Tl2At3 (space group No. 141) by DFT-PBEsol -> C44 3.73 GPa, Poisson's ratio (Hill) 0.362, longitudinal sound velocity v_l (polycrystalline) 1.871 km/s, polycrystalline transverse sound velocity 0.870 km/s, elastic Debye temperature θ_D 85.67 K
strontium aluminum antimonide (SrAl2Sb2) (space group No. 166) by PET-OMat-S (machine-learned potential) -> C44 28.41 GPa, Poisson's ratio (Hill) 0.242, longitudinal sound velocity v_l (polycrystalline) 4.294 km/s, polycrystalline transverse sound velocity 2.506 km/s, elastic Debye temperature θ_D 264.7 K
lithium strontium copper fluoride (LiSrCuF6) (space group No. 149) by DFT-PBEsol -> C44 38.32 GPa, largest on-site spin moment 1.129 μ_B, Poisson's ratio (Hill) 0.308, longitudinal sound velocity v_l (polycrystalline) 4.983 km/s, polycrystalline transverse sound velocity 2.625 km/s, elastic Debye temperature θ_D 370.7 K
BaCaPCl (space group No. 160) by PET-OMat-S+D3(BJ) (machine-learned potential) -> C44 18.17 GPa, Poisson's ratio (Hill) 0.272, longitudinal sound velocity v_l (polycrystalline) 4.083 km/s, polycrystalline transverse sound velocity 2.286 km/s, elastic Debye temperature θ_D 245.2 K
BaRhO6I (space group P312) by MACE-MPA-0+D3(BJ) (machine-learned potential) -> C44 31.81 GPa, Poisson's ratio (Hill) 0.318, longitudinal sound velocity v_l (polycrystalline) 4.834 km/s, polycrystalline transverse sound velocity 2.498 km/s, elastic Debye temperature θ_D 333.2 K
gallium aluminum nitride (Ga6AlN7) (space group No. 160) by PET-MAD-S 1.6 (machine-learned potential) -> C44 98.12 GPa, Poisson's ratio (Hill) 0.254, calculated Vickers hardness (empirical relation) 17.09 GPa, longitudinal sound velocity v_l (polycrystalline) 7.733 km/s, polycrystalline transverse sound velocity 4.443 km/s, elastic Debye temperature θ_D 655.9 K
Ga4B3P7 (space group No. 160) by PET-OMAD-S (machine-learned potential) -> C44 55.93 GPa, Poisson's ratio (Hill) 0.253, calculated Vickers hardness (empirical relation) 9.260 GPa, longitudinal sound velocity v_l (polycrystalline) 6.925 km/s, polycrystalline transverse sound velocity 3.982 km/s, elastic Debye temperature θ_D 520.4 K
ordered In0.5Ga0.5Sb (space group No. 156) by PET-MAD-S 1.6 (machine-learned potential) -> C44 21.76 GPa, Poisson's ratio (Hill) 0.267, calculated Vickers hardness (empirical relation) 3.697 GPa, longitudinal sound velocity v_l (polycrystalline) 3.721 km/s, polycrystalline transverse sound velocity 2.099 km/s, elastic Debye temperature θ_D 219.0 K
rubidium lutetium bromide (Rb3LuBr6) (space group No. 148) by HISS -> C44 4.65 GPa, ω_max(Γ) of the simulation cell 166.8 cm^-1, Poisson's ratio (Hill) 0.332, longitudinal sound velocity v_l (polycrystalline) 2.210 km/s, polycrystalline transverse sound velocity 1.110 km/s, elastic Debye temperature θ_D 107.6 K
Al8NP7 (space group No. 115) by GFN1-xTB (tight binding) -> C44 49.15 GPa, Poisson's ratio (Hill) 0.277, calculated Vickers hardness (empirical relation) 5.632 GPa, longitudinal sound velocity v_l (polycrystalline) 7.267 km/s, polycrystalline transverse sound velocity 4.039 km/s, elastic Debye temperature θ_D 491.1 K
intermetallic CoNi3 (space group No. 166) by PET-OMat-S (machine-learned potential) -> C44 82.06 GPa, Poisson's ratio (Hill) 0.289, longitudinal sound velocity v_l (polycrystalline) 6.009 km/s, polycrystalline transverse sound velocity 3.275 km/s, elastic Debye temperature θ_D 492.4 K
yttrium indium zirconium telluride (Y3In3ZrTe8) (space group No. 166) by DFT-PBEsol -> C44 28.40 GPa, Poisson's ratio (Hill) 0.189, longitudinal sound velocity v_l (polycrystalline) 3.130 km/s, polycrystalline transverse sound velocity 1.938 km/s, elastic Debye temperature θ_D 198.8 K